Simulation summary

orthorhombic Hf2NiC (hafnium nickel carbide) in #63, (001) face, thickness t = 6.7 Å; HSE06 (remark: doubtful: it includes the strain energy of another functional's geometry); surface energy σ 2.59 J/m^2
tetragonal Cu8Ge (copper germanide) in #139, (110) face, thickness t = 10.7 Å; PBEsol; surface energy σ 1.86 J/m^2
tetragonal ordered Mg0.8Zn0.2In in #123, (110) face, thickness t = 8.9 Å; LDA (remark: doubtful: it includes the strain energy of another functional's geometry); surface energy σ 0.69 J/m^2
tetragonal MnIr4 intermetallic in #87, (001) face, thickness t = 7.6 Å; BLYP (remark: not the ground state; doubtful: it includes the strain energy of another functional's geometry); surface energy σ 2.33 J/m^2